Computed values

According to DFT-PBEsol, AlGa7P4As4 in P-1, #2 has an average bond length from Ga to its 6 closest atoms of 2.610 angstrom. At the DFT-r2SCAN level, Ga3Al2As5 in C2/m, #12 shows an average bond length from Ga to its 6 closest atoms of 2.675 angstrom.